{"formula": "low quartz (SiO2)", "case": "defect pair of a Hf atom occupying a Si lattice site and Na at an interstitial site, N↑ − N↓ equivalent to 1 μB at q = 0 and 0 μB at q = -1", "xc": "HSE06", "remark": "one charge is never the lowest (negative U)", "total mass-weighted distortion ΔQ (0/-1) [amu^½ Å]": 15.96, "maximum atomic displacement between charge states 0 and -1 [Å]": 1.47}
{"formula": "Ni2Al3", "sg": "P-3m1", "case": "Pd diffusing by the vacancy mechanism, substituting for Al, as a complex with a vacant Al site", "xc": "r2SCAN", "remark": "not checked against measurements; the host rearranges differently round the pair and the lone vacancy; in the lowest pair an atom of Ni has filled the Al vacancy and left its own site empty", "Eb(solute–vacancy), with Eb > 0 for attraction [eV]": 0.32}
{"formula": "TaC", "sg": "Fm-3m", "case": "In migration by the vacancy mechanism, on C's site, paired with a vacancy of C", "xc": "r2SCAN", "remark": "not checked against measurements", "Eb(solute–vacancy), with Eb > 0 for attraction [eV]": 0.22}
{"formula": "O vacancy near the interface of a SiO2 layer on the polar faces of GaN", "case": "1.1 Å into the amorphous SiO2 from interface 2, the N face, (000-1), of GaN against SiO2, total charge 0, reaction: Si-Si + H2 → Si-H + H-Si", "xc": "HISS + transition-state theory with a kT/h prefactor", "remark": "one path at one site in one model; not checked against measurements", "log10 of the forward rate constant (s⁻¹) from the ZPE-corrected barrier at 125 °C": -21.7, "log10 of the forward rate constant (s⁻¹) from the ZPE-corrected barrier at 400 °C": -7.3, "log10 of the backward rate constant in s⁻¹, including ZPE correction, at 125 °C": -12.1, "log10 of the backward rate constant in s⁻¹, including ZPE correction, at 400 °C": -1.6}
{"formula": "an O vacancy in amorphous In-Ga-Sn-Zn oxide (In:Ga:Sn:Zn = 2:1:1:2)", "xc": "HSE06", "remark": "a learned potential made the glass; probably too shallow; leaves out levels buried in the valence band; some of its traps are shallow in r2SCAN, and may ionise in a larger cell", "scatter (standard deviation) over sites of the occupied Kohn-Sham defect level, q = 0 [eV]": 0.31}
{"formula": "clean iridium (111) surface", "case": "ordered monolayer of the thiol C11H22S (R-SH → RS* + ½ H2, R = undec-10-enyl)", "xc": "BEEF-vdW on rev-vdW-DF2 geometries", "remark": "this kind of calculation missed its lab check", "energetically most favorable coverage on a per-molecule basis (out of 3.93, 4.49 and 5.24) [molecules/nm²]": 3.93}
{"formula": "amorphous InGaO_x (In/Ga = 1/2)", "case": "Ga atom (bonded to 4 O; 3.74 Å from the defect) at interstitial H (charge -1; as a hydroxyl; nearest metals Ga at 2.4 Å, In at 2.8 Å, Ga at 2.9 Å, Ga at 3.1 Å and Ga at 3.4 Å)", "xc": "LAK on r2SCAN geometries", "remark": "such values missed their lab check; a learned potential made the glass; metals trap two of the electrons, and in HSE06 such forms are almost never as stable as charge +1", "⁷¹Ga quadrupole coupling C_Q (eQV_zz/h) [MHz]": -11.3}
{"formula": "NiSi", "sg": "Pnma", "case": "P(i) migration, P on the Si site with that atom kicked out in the ground state, along the fastest diffusion direction, [010], at 1 bar P2, assuming a dilute solution and no compound formation", "xc": "RPBE + harmonic transition-state theory on rescaled r2SCAN geometries and vibrations", "remark": "not checked against measurements; the lowest interstitial has a host atom off its site, which may take a high barrier to reach; in the undisturbed crystal it would dissolve less, bind to vacancies much more strongly and perhaps move faster; one saddle of the network is mostly a move of host atoms, with an assumed prefactor; reaching this path from the most stable site may cost more", "log₁₀ of the permeability Φ (atoms m⁻¹ s⁻¹) at 100 °C": -28.4, "log₁₀ of the permeability Φ (atoms m⁻¹ s⁻¹) at 400 °C": -8.1, "log₁₀ of the permeability Φ (atoms m⁻¹ s⁻¹) at 800 °C": 1.5}
{"formula": "Ti", "sg": "P63/mmc", "case": "free-standing 0.44 nm diameter [0001] nanowire, 4 atoms per repeat", "xc": "RPBE on rescaled r2SCAN geometries", "remark": "not checked against measurements", "energy ΔE above the bulk crystalline phase (T = 0 K) [eV/atom]": 2.037, "(E − E_bulk)/A at 0 K (A the nominal surface area) [J m-2]": 2.01}
{"formula": "rhombohedral perovskite LaAlO3", "case": "Si atom occupying a La lattice site", "xc": "HSE06", "remark": "r2SCAN misplaces the host's 4f levels; the host's gap may be too narrow; this method missed its lab check", "transition level ε(1+/1-) measured from the VBM [eV]": 3.60, "transition level ε(1+/1-) measured down from the CBM [eV]": 1.88}
{"formula": "amorphous Ga-Zn oxide (Ga:Zn = 2:1)", "case": "Zn atom (neighbours O at 1.91, 1.94, 1.98 and 2.15 Å; nearest metal Zn at 2.89 Å; 2.56 Å from the defect) at interstitial H (charge +1; as a hydroxyl; nearest metals Ga at 2.3 Å, Zn at 2.6 Å, Zn at 2.6 Å, Ga at 3.1 Å and Zn at 3.1 Å)", "xc": "r2SCAN", "remark": "not checked against measurements; a learned potential made the glass; without the cell's charged background, about 0.2 eV higher per unit of positive charge; with the core hole its sign may differ", "Zn 1s BE shift (initial state only) vs. mean Zn BE of the defect-free film [eV]": 0.14, "initial-state Zn 1s core-level binding energy shift relative to the same atom in the defect-free structure [eV]": 0.63}
{"formula": "Re-doped 2H-MoSe2 (P63/mmc) with 4.17% of Mo sites substituted (6.7×10²⁰ cm⁻³)", "case": "bulk layered structure, periodically repeated neutral impurities, r2SCAN+rVV10 lattice of the pure host, spin-orbit coupling not included", "xc": "r2SCAN on r2SCAN+rVV10 geometries", "remark": "the same calculation in HSE06 missed its lab check", "c-axis optical effective mass of the undoped host at the same electron density in the rigid-band approximation [m_e]": 0.611, "optical effective mass for E ⊥ c (pure host, rigid bands, equal electron count) [m_e]": 0.715}
{"formula": "baddeleyite (ZrO2)", "case": "defect pair of a Nb atom occupying a Zr lattice site and a Si atom occupying a Zr lattice site, charge -1, spin 1, about C1 symmetry, nucleus: Nb with 7 O at 2.15 to 2.30 Å, part of the defect and with the most spin", "xc": "PBEsol on HSE06 geometries", "remark": "not checked against measurements", "⁹³Nb NQCC [MHz]": -30.6}
{"formula": "exit-channel complex of the gas-phase Al(C2H5)(CH3)2 + Zn(C2H5)2 → Al(C2H5)2(CH3) + Zn(C2H5)(CH3) ligand exchange", "case": "singlet state", "xc": "PBE0-D3(BJ)//ωB97X-D3(BJ)", "remark": "not checked against measurements", "H − H(separated reactants) at 298 K [kJ mol⁻¹]": -54.9}
{"formula": "fluorinated w-ZnO(10-10) (11.9 F/nm²)", "case": "ligand transfer F* + WCl6 → Cl* + WFCl5, which hands Cl to a top Zn atom (originally bonded to 4 F and 1 O), A = 1.34 nm² per surface cell", "xc": "HSE06-D3(BJ)//r2SCAN+rVV10", "remark": "r2SCAN+rVV10 missed its lab check on barriers; the surface is metastable, as it has a lower form", "Ea from the adsorbed state [eV]": 0.57, "transition state energy with respect to the separated reactants [eV]": -0.12, "Ea,rev (from the adsorbed products) [eV]": 0.83, "overall activation energy with desorption included, taken as the largest climb from any state to a later one [eV]": 0.57}
{"formula": "short-circuited TiN(111)/Pca2_1-Hf0.5Zr0.5O2(001)/TiN(111) heterostructure with each electrode terminated by its Ti plane", "case": "8 cation layers thick, ordered alloy, rock-salt TiN strained to match the film, abrupt interfaces, single domain, polarization referenced to cubic fluorite, 1/2 extra O per outermost cation at the top interface, polarization pointing away from that interface", "xc": "RPBE on r2SCAN+rVV10 geometries", "remark": "not checked against measurements; the film became distorted at an interface", "electric field across the film thickness (negative when opposing the polarisation) [MV/cm]": -2.1}